First-principles data

| crystal | system | theory | remark | ¹⁷O NMR quadrupolar coupling parameter C_Q [MHz] | asymmetry parameter of the nuclear quadrupole interaction |
|---|---|---|---|---|---|
| amorphous InGaZnO₄ | O atom (bonded to 1 In and 3 Zn; 3.11 Å from the defect) at interstitial H (charge -1; as H on metal; nearest metals In at 1.9 Å, Ga at 2.0 Å, Zn at 2.6 Å, Ga at 3.1 Å and Zn at 3.4 Å) | r2SCAN | such values missed their lab check; a learned potential made the glass; usually not the lowest form at this charge | 3.22 | 0.16 |